Calculated properties

1. monoclinic Sn<sub>2</sub>MgNa<sub>6</sub> (C2/m, #12): HSE06 (remark: doubtful: it includes the strain energy of another functional's geometry) ΔE<sub>f</sub> -0.17 eV/atom
2. C54 TiGe<sub>2</sub>: PBEsol ΔE<sub>f</sub> -0.52 eV/atom
3. orthorhombic Bi<sub>2</sub>SnIn<sub>2</sub>Ca (Pmc2<sub>1</sub>, #26): PBEsol ΔE<sub>f</sub> -0.24 eV/atom
4. cubic InCuAgHf (F-43m, #216): optB88-vdW (remark: doubtful: it includes the strain energy of another functional's geometry) ΔE<sub>f</sub> -0.05 eV/atom
5. TiTa2Ge2 (P4/mbm): PBEsol ΔE<sub>f</sub> -0.50 eV/atom
6. orthorhombic AgLi<sub>2</sub>NaI<sub>4</sub> (Aem2, #39): LDA ΔE<sub>f</sub> -1.20 eV/atom
7. orthorhombic Bi<sub>2</sub>CaO<sub>4</sub> (Fdd2, #43): BEEF-vdW (remark: doubtful: it includes the strain energy of another functional's geometry) ΔE<sub>f</sub> -1.72 eV/atom
8. monoclinic UB<sub>2</sub>O<sub>6</sub> (C2/c, #15), sheet, layer count 1: r2SCAN+D4 ΔE<sub>f</sub> -2.82 eV/atom